According to ωB97M-V//r2SCAN+rVV10, Zr(NEtMe)4 adsorbed on Si(100)-(2×1), with one NH2 and one H on each dimer, and every NH2 on the same side of the row (molecularly adsorbed at 0.42 per nm²) (remark: not checked against measurements) has an E_ads (negative for stable adsorption) of -1.06 eV.
According to HSE, substitutional Cd in germanium (at the measured lattice, charge 0, spin 1, about C3v symmetry, nucleus: Ge with 4 Ge at 2.44 to 2.46 Å, 2.44 Å from the atom with the most spin, mean of 6 alike) (remark: probably depends on the cell's size; sensitive to the k-mesh; the isotropic part lacks core polarization) has a ⁷³Ge principal hyperfine coupling constant of smallest magnitude of 1.09 MHz, a ⁷³Ge hyperfine principal value A_2 (ordered by magnitude) of 1.46 MHz and a largest-magnitude principal value of the ⁷³Ge hyperfine tensor of -1.71 MHz.
At the optB88-vdW//rev-vdW-DF2 level, the reaction Rh(C2H4)2(acac)* → Rh(C2H4)2* + acac* on Rh(111) precovered with 5.1 C2H5 per nm² (1.57 nm² cell, acac: acetylacetonate) (remark: the same calculation in rev-vdW-DF2 missed its lab check on clean surfaces' barriers; DFT didn't follow the whole path; it binds differently on the clean surface) shows a transition-state destabilisation relative to the clean surface, both energies referenced to the gas (positive = less stable) of 3.90 eV.
According to rev-vdW-DF2 on r2SCAN+rVV10 geometries, the reaction Si-CH3 + HBr → Si-Br + CH4 of one molecule with one Si-CH3 bond in Si27C18O45H54 model of porous organosilicate glass (SiCOH) with two methyls for every three silicon atoms (at a typical Si–C linkage of 1.84 Å, target Si bonded to 3 O and 1 C, leaving C to 3 H and 1 Si, with Si–C–X angles of 110°, 111° and 111°) (remark: not checked against measurements; the glass is a bond-switching model) has a ΔE(free molecule + empty glass → pre-reaction complex) of -0.39 eV.
According to rev-vdW-DF2, a lone tin adatom on otherwise adsorbate-free β-Mo2N(001) (remark: the same calculation in r2SCAN+rVV10 missed its lab check on barriers) has a ΔE_hop, easy direction of 0.994 eV.
At the PBEsol on HSE06 geometries level, the vacancy-W pair (V_Hf–W_Hf) in monoclinic hafnium oxide (P21/c, no. 14) (charge -3, spin 1/2, about C1 symmetry, nucleus: O with 1 W at 1.96 Å and 2 Hf at 2.09 to 2.15 Å, 1.96 Å from the atom with the most spin) shows an a_iso(¹⁷O) of 0.31 MHz, a uniaxial hyperfine constant b of the oxygen-17 nucleus (A∥ = a + 2b) of -5.41 MHz, a ¹⁷O quadrupolar coupling constant C_Q of -2.62 MHz and a Voronoi spin population of the atom of 0.049 electrons.
At the r²SCAN level, a Ga atom (bonded to 5 O; 3.06 Å from the defect) at interstitial H (charge +1; as a hydroxyl; nearest metals Ga at 2.5 Å, In at 2.6 Å, Ga at 2.6 Å, Ga at 2.7 Å and In at 2.8 Å) in amorphous ternary oxide containing indium and gallium in a mole ratio of 1 to 5 (remark: such values missed their lab check; a learned potential made the glass) shows a nuclear quadrupole coupling constant C_Q of ⁷¹Ga of 21.3 MHz and a quadrupolar asymmetry parameter η_Q of 0.61.
According to transition-state theory on rev-vdW-DF2 on r2SCAN+rVV10 geometries, one Se atom on free-standing monolayer h-BN with a four-atom hole (one B and its three neighbours) (remark: not checked against measurements; bonds of the sheet break open; only between two bound sites, not for getting free; leaving the opening costs more; rough, by a factor of ten or more; no tunnelling) has a log10 k (k in s⁻¹) for crossing the sheet's penetration barrier at 25 °C, starting from the landing site of -6.6 and a log10 k (k in s⁻¹) for crossing the sheet's penetration barrier at 400 °C, starting from the landing site of 3.9.
According to HSE, the C-C pair (C_N–C_N) in boron nitride (F-43m, no. 216) (charge +1, spin 1/2, about C2v symmetry, nucleus: N with 4 B at 1.54 to 1.57 Å, 2.43 Å from the atom with the most spin, mean of 2 alike) has an isotropic hyperfine parameter A_iso of ¹⁴N of 11.1 MHz, a ¹⁴N dipolar HFCC A_dip (A∥ = A_iso + 2A_dip) of 4.55 MHz, an e²Qq/h (¹⁴N) of 0.28 MHz, an electric field gradient asymmetry parameter of 0.89, a Voronoi spin population of the atom of 0.077 electrons and a net s-electron spin within the atom's projector augmented-wave sphere of 0.005 electrons.
According to HISS, the vacancy-Sc pair (V_C–Sc_Si) in 4H-silicon carbide (hexagonal C site plus cubic (k) Si site, M(q = -1) = 0 μ_B, M(q = -2) = 1 μ_B) (remark: the spin is unsure; this method missed its lab check) has a double acceptor level (-2/-1) above E_v of 2.99 eV and a double acceptor level (-2/-1) below E_c of 0.69 eV.
At the r²SCAN level, an O atom (bonded to 4 Zn at 1.91 to 2.11 Å) in amorphous ternary oxide containing indium and zinc in a mole ratio of 1 to 5 (melt-quench model no. 4, without defects) (remark: such values missed their lab check; a learned potential made the glass) shows a ¹⁷O quadrupolar coupling constant C_Q of 3.78 MHz and a quadrupolar asymmetry parameter η_Q of 0.03.
At the HSE level, the Fe-Cd pair (Fe_Ga–Cd_Ga) in gallium nitride (charge -1, spin 5/2, about Cs symmetry, nucleus: Fe with 4 N at 1.90 to 1.99 Å, part of the defect and with the most spin) shows a Voronoi spin population of the atom of 4.114 electrons, a net s-electron spin within the atom's projector augmented-wave sphere of 0.017 electrons, a p-orbital spin population in the atom's PAW sphere of 0.090 electrons and a d contribution to the site's PAW-sphere spin magnetisation of 3.917 electrons.
According to r2SCAN molecular dynamics, the O PKA in IGZO (layered, Ga/Zn-ordered, axes b < a < c, PKA bonded to 2 Ga and 2 Zn, 182-atom supercell, 0 K, recoil along [-0.03 -1 -0.16], 44° from the closest bond direction, impact parameter 0.7 Å to the Ga atom 3.9 Å ahead, single trajectory, recoil energy 17.2 eV) (remark: may be off, as a trajectory didn't conserve energy well) has a primary knock-on atom (PKA) kinetic energy E_k at a simulation time of 28.67 fs of 3.50 eV, a primary knock-on atom (PKA) kinetic energy E_k at a simulation time of 43.31 fs of 0.90 eV, a primary knock-on atom (PKA) kinetic energy E_k at a simulation time of 64.56 fs of 0.53 eV, a primary knock-on atom (PKA) kinetic energy E_k at a simulation time of 94.89 fs of 0.24 eV, a primary knock-on atom (PKA) kinetic energy E_k at a simulation time of 138.84 fs of 0.04 eV and a primary knock-on atom (PKA) kinetic energy E_k at a simulation time of 209.36 fs of 0.30 eV.
At the ωB97M-V//r2SCAN+rVV10 level, the reaction Sc(NH2)* + 2 F* → Sc vacancy + ScF2(NH2)(g) at a top Sc atom (originally bonded to 5 F) on ScF3(100) slab at its fivefold-coordinated site (lateral cell area of 1.62 nm²) (remark: not checked against measurements; includes a rearrangement of the surface; the vacancy's form may be peculiar to r2SCAN+rVV10) shows an etch product desorption energy of 5.79 eV.
According to RPBE, a 4-atom Sn cluster on TiN(111) capped by 1 ML F occupying the N sites of the following layer (adsorbed without reacting with the surface) (remark: the same calculation in r2SCAN+rVV10 missed its lab check; an idealized termination) has an energy change on going from the flat-lying to the heaped or upright form of 0.02 eV.
At the binary-encounter-Bethe (BEB) theory on G0W0 levels//ωB97X-D3(BJ) level, gaseous H3PO3 (name: phosphonic acid) (remark: not checked against measurements) shows a total electron-impact ionization cross section Q_ion(12 eV) of 0.0277 Å², a total electron-impact ionization cross section Q_ion(15 eV) of 0.562 Å², a total electron-impact ionization cross section Q_ion(20 eV) of 2.07 Å², a total electron-impact ionization cross section Q_ion(30 eV) of 4.72 Å², a total electron-impact ionization cross section Q_ion(50 eV) of 7.36 Å² and a total electron-impact ionization cross section Q_ion(70 eV) of 8.24 Å².
According to optB88-vdW on rev-vdW-DF2 geometries, an ordered monolayer of the thiol C6HF5S (R-SH → RS* + ½ H2, R = pentafluorophenyl) on adsorbate-free Al(111) surface (4.15 molecules/nm², 2 per cell) (remark: not checked against measurements; a thicker slab binds a little more weakly) has a SAM formation energy per molecule vs the unfunctionalized surface and gas-phase precursor (negative if exothermic) of -1.54 eV.
At the HSE06 ΔSCF on r2SCAN+rVV10 geometries level, an F atom (bonded to Si of the surface) of reacted SF4 (split into CH3F3S (with CH3 from the slab, with no bond to the surface) and F (on Si)) on TMS-functionalized α-cristobalite SiO2(101) with 2.4 O-TMS and 2.4 OH per nm² (adsorbed at an areal density of 0.61/nm²) (remark: its lab check passed, but had no case like this; one of several forms of this termination; other products may be lower) shows a BE(F 1s) relative to E_vac of the surface prior to adsorption (single-line experimental calibration) of 691.01 eV.
At the optB88-vdW//rev-vdW-DF2 level, HCOO(ads) on C2H5-precovered Ru(0001) with a C2H5 areal density of 4.9 × 10^14 cm⁻² (simulation cell of 1.02 nm² in the surface plane) (remark: the same calculation in rev-vdW-DF2 missed its lab check on clean surfaces; the layer has a lower arrangement that the search missed; the search may have missed a lower arrangement of the layer) shows an E_f [H2O(g)/CH4(g)/H2(g) reference] of 0.33 eV and a ΔΔE_ads vs. clean surface (positive = weaker binding) of -0.20 eV.
According to PBEsol at r2SCAN's lattice, the H-As pair (H_i–As_B) in zinc-blende boron arsenide (charge 0, C3v symmetry, local vibrational mode: the highest of 2, mainly a stretch of As-H) has a harmonic vibrational frequency (64-site supercell, single k-point) of 1683 1/cm.
According to ωB97M-V//ωB97X-D3(BJ), the gas-phase ligand exchange AlH(CH3)2 + Si(CH3)3(N(CH3)2) → AlH(N(CH3)2)(CH3) + Si(CH3)4 (remark: not checked against measurements) has a H(TS) − H(separated reactants) at 298 K on the singlet (S = 0) surface of 54.4 kJ mol⁻¹.
According to r2SCAN+rVV10//rev-vdW-DF2, SiHCl2 on the Si-terminated CoSi2(111) surface with a precoverage of 3.4 EtCp per nm² (simulation cell of 1.49 nm² in the surface plane) (remark: the same calculation in rev-vdW-DF2 missed its lab check on clean surfaces; the layer has a lower arrangement that the search missed) has an E_f [HCl(g)/SiH4(g)/H2(g) reference] of -2.47 eV.
According to r2SCAN+rVV10, a single W adatom on the W_0.75Au_0.25 surface alloy on W(110) (alloyed in the top layer only) (remark: the added element's arrangement is assumed) has a d_min(adatom–W) at the saddle point of the lowest-energy hopping path of 2.36 Å, a height h at the TS of the most favorable hop, above the top atom of the clean surface of 1.27 Å, a q_Bader at the saddle point of the easiest hop of 0.14 e and an absolute Hirshfeld spin moment of the adatom at the saddle point of the easiest hop of 0.00 μ_B.
According to GGA-PBEsol, wurtzite AlN doped with 8.33% Y on the cation sites ((0001) film with ε_xx = ε_yy = +1% in the film plane, one Al44Y4N48 SQS supercell, all dipoles reversed together via the layered hexagonal structure) (remark: not checked against measurements) has a polarisation switching barrier of 296.8 meV per formula unit and an energy offset of the reversed-polarization state from the starting state, without dopant migration of 0.4 meV per formula unit.